Simulation summary

Calculations on Nd4MgIr (F-43m) with PBEsol yield a B0 of 55 GPa.

With PBEsol, we obtain for CsCl-type InLa (Pm-3m, no. 221) a B0 of 54 GPa.

With r2SCAN, we obtain for interstitial Be in HfZr4N5 (I4/m) (remark: with one N atom pushed out of its site) an excess volume of the cell with one added Be atom over the pristine cell of 15.9 Å3.

With r²SCAN+rVV10, we obtain for WHfO4 (C2/m, no. 12) a cell volume per atom of 11.4 A^3/atom.

With r2SCAN, we obtain for a (010)-oriented surface of Pt2Ba3Sb3 (Cmcm, no. 63) a *OH adsorption energy ΔE from r2SCAN of -0.88 eV, a *OOH adsorption energy ΔE from r2SCAN of 2.31 eV and a ΔEad(OH) − ΔEad(OOH) from DFT with r²SCAN of -3.189 eV.

With r2SCAN, we obtain for LuNi2Si3 (I4/mmm) (remark: the magnetic order is undecided) a magnetic moment of 0.00 μB/atom.

With PBEsol, we obtain for interstitial O in A15 Nb3Te a binding energy of a single interstitial O atom of 2.19 eV, an excess volume of the cell with one added O atom over the pristine cell of 13.4 Å3 and a difference in total cell magnetic moment (with minus without one interstitial O atom) of 0.00 μ_B.

Calculations on a (111)-oriented surface of ErSm3O6 (Ia-3, no. 206) with G₀W₀@r²SCAN, with the vacuum from r²SCAN (remark: 4f levels left out) yield an IP (G0W0, most stable surface) of 7.23 eV and an EA (G0W0, most stable surface) of 1.60 eV.

Calculations on Ga4In2O9 (P-3c1, no. 165) with r²SCAN+rVV10 yield a cell volume per atom of 10.6 A^3/atom.

With HSEsol, we obtain for Al8Ga7SiSb16 (P1, no. 1) a cell volume per atom of 28.5 A^3/atom.

With r2SCAN, we obtain for a (110)-oriented surface of AlZnAg2 (Pmm2, no. 25) a surface energy γ of 0.65 J/m².

Calculations on FePO4 (Cmcm, no. 63) with r2SCAN yield a direction-averaged CLTE at room temperature (full QHA with r2SCAN) of 9.4 ppm/K and an absolute ratio of negative- to positive-Grüneisen mode contributions to thermal expansion at room temperature, calculated with r²SCAN of 0.00 %.